* In3AsSb2 in Imm2, (010) surface, 13.5 Å film: MACE-MPA-0 (machine-learned potential) surface energy per unit area 0.38 J/m2
* RhMnS4 in P21/c, (010) surface, 11.0 Å film: vdW-DF-C09 (remark: doubtful: it includes the strain energy of another functional's geometry) surface energy per unit area 1.58 J/m2
* tetragonal calcium bismuth oxide (Ca4Bi2O) in I4/mmm, (100)-oriented surface, 9.4 Å film: LDA (remark: doubtful: it includes the strain energy of another functional's geometry) surface energy per unit area 1.02 J/m2
* wurtzite CdTe (10-10) surface in P6_3mc, 15.8 Å film: PET-OMat-S (machine-learned potential) surface energy per unit area 0.17 J/m2
* chalcopyrite CaGeN2 (110) surface, 7.7 Å film: PBEsol surface energy per unit area 1.41 J/m2
* orthorhombic cesium lithium chloride (CsLi2Cl3) in Cmcm, (110)-oriented surface, 7.3 Å film: MACE-MPA-0+D3(BJ) (machine-learned potential) surface energy per unit area 0.23 J/m2
* monoclinic ordered Sn0.5Ge0.5S (010) surface in Cm, 5.8 Å film: WC (remark: doubtful: it includes the strain energy of another functional's geometry) surface energy per unit area 0.46 J/m2
* w-BN (11-20) surface in P6_3mc, 6.4 Å film: PBE surface energy per unit area 2.20 J/m2
* Mg2Zn3S3Se2 in R3m, (11-20) surface, 5.9 Å film: SevenNet-0 (machine-learned potential) surface energy per unit area 0.45 J/m2
* SnGeO4 in Cmmm, (100) surface, 12.9 Å film: MACE-MPA-0 (machine-learned potential) surface energy per unit area 0.95 J/m2
* rhombohedral CSi (11-20) surface in R-3m, 4.6 Å film: PET-OMat-S (machine-learned potential) surface energy per unit area 2.36 J/m2; vs expt.: CSi (hexagonal, P63mc): mean surface energy 3 J/m²
* tetragonal ordered Mg0.5Zn0.5O (001) surface in I4_1/amd, 8.5 Å film: PBEsol surface energy per unit area 0.86 J/m2